DFT results

ωB97M-V//ωB97X-D3(BJ) gives gaseous IrOF⁺ (cation of: fluorooxoiridium) a GS spin multiplicity of 2.
ωB97M-V//ωB97X-D3(BJ) predicts that gaseous CoH(NH2)(CO)2(NO) (remark: spin-contaminated; a species has a lower, rearranged form) has a GS spin multiplicity of 1.
ωB97M-V//ωB97X-D3(BJ) predicts that gaseous AlMe(OSiMe3)⁻ (anion of: methyl(trimethylsiloxo)aluminium) has a GS spin multiplicity of 1.
ωB97M-V//ωB97X-D3(BJ) gives gaseous HfCl2I⁺ (cation of: dichloroiodohafnium) a GS spin multiplicity of 1.